[DFT-PBEsol] orthorhombic C3HfTa2 (space group Cmcm): density = 14.09 g/cm³, mean distance to the nearest neighbour = 2.229 Å, lattice constant a = 4.490 Å, lattice constant b = 13.46 Å, lattice constant c = 4.495 Å